Computed values

ZnMg$_{2}$SeS$_{2}$ (No. 36), Ni-for-Mg substitution (Ni$_\text{Mg}$); r2SCAN with HSE06 band edges; number of singly occupied orbitals in the +1 charge state 3; number of singly occupied orbitals in the 0 charge state 2; number of singly occupied orbitals in the -1 charge state 1
V$_{5}$Si$_{3}$(10$\bar{1}$0) (No. 193), terminated by Si over V; r²SCAN; atom-projected moment m of the V atoms closest to the surface 0.62 μB
C4H6AgN3 (I-42d), N vacancy; HSE; charge-state transition level (0/+1) referenced to the VBM 1.08 eV; donor ionization energy (0/+1) 3.20 eV; acceptor ionization energy (-1/0) 3.01 eV; charge-state transition level (-1/0) under the CBM 1.27 eV
ordered Ga$_{0.5}$Al$_{0.5}$N (No. 26), O-for-N substitution (O$_\text{N}$), 2b site (0.5, 0.34, 0.87), under growth conditions most favorable to the defect; r2SCAN with HSE06 band edges (remark: further charges may be stable); formation energy ΔE$_{f}$ with the Fermi level at the center of the bandgap 0.32 eV
Sc2GeSe4 (Fd-3m), self-trapped hole; r2SCAN+rVV10 (remark: no self-trapped carrier was found); trapping energy 0.00 eV
Sn$_{2}$S$_{3}$(001) (No. 11), terminated by Sn over S, from the bulk band edges; r2SCAN+rVV10; conduction band minimum below the vacuum level 4.39 eV; vs experiment: Sn2S3 (Pnma): electron affinity = 3.56 eV (single crystal, 300 K, XPS and IPES)
TaMgLaSrO$_{6}$ (No. 7), Li-for-Mg substitution (Li$_\text{Mg}$); HSE; charge-state transition level (+1/+2) referenced to the VBM 0.84 eV; charge-state transition level (+1/+2) under the CBM 4.96 eV; charge-state transition level (-1/+1) referenced to the VBM 0.96 eV; charge-state transition level (-1/+1) under the CBM 4.84 eV
MgCu$_{2}$SiSe$_{4}$(001) (No. 121), terminated by half a layer of Cu over 2 Se; r²SCAN; Δz of surface Cu (positive away from the slab center) -1.14 Å
Cu2MgSnTe4 (I-4), N on Te's site, in the growth that favours it most; r2SCAN+rVV10 with HSE06 band edges; formation energy ΔE$_{f}$ with the Fermi level at the center of the bandgap 2.66 eV
antiperovskite BiMg$_{3}$N, N self-interstitial (N$_\text{i}$); r2SCAN with HSE06 band edges; ZPL of the conduction-band-to-defect transition (initial charge state 0) 0.79 eV; structural relaxation energy after a defect of charge 0 captures an electron 0.16 eV; average phonon energy for electron capture in charge state 0 37 meV; lower bound on the Huang–Rhys factor S for electron capture in charge state 0 4.2; classical activation energy for non-radiative electron capture by a centre of charge 0 0.64 eV; vertical emission energy for radiative electron capture by the 0 state 0.63 eV
diamond cubic Si (Fd-3m), B on Si's site next to interstitial Fe; HSE (remark: shallow levels aren't counted); most positive stable charge state 1 e; lowest charge at which the defect is stable 0 e
TaSr$_{6}$O$_{8}$(110) (No. 225), terminated by half a layer of Sr over 2 O; r²SCAN; vacuum work function 2.32 eV
NiTa$_{2}$Se$_{6}$ (No. 12); r2SCAN+rVV10; E$_{exf}$ per unit area 21.3 meV/Å^2; E$_{exf}$ 75 meV atom⁻¹; monolayer density of states at the Fermi level 0.18 per eV per atom; valence–conduction band overlap in the monolayer 0.49 eV; monolayer WF 5.28 eV
ordered Ba$_{0.5}$Sr$_{0.5}$ZnSn(10$\bar{1}$2) (No. 164), terminated by Sn over Zn; r²SCAN; Δz of surface Sn (positive away from the slab center) -0.07 Å
MgCdTe2 (Pmc21), (100) surface, ending in MgTe over CdTe, from the bulk band edges; HSE; conduction band minimum below the vacuum level 3.59 eV
NiAsSe(110) (No. 198), terminated by half a layer of Se over Ni$_{2}$AsSe; r²SCAN; surface energy γ 0.88 J/m²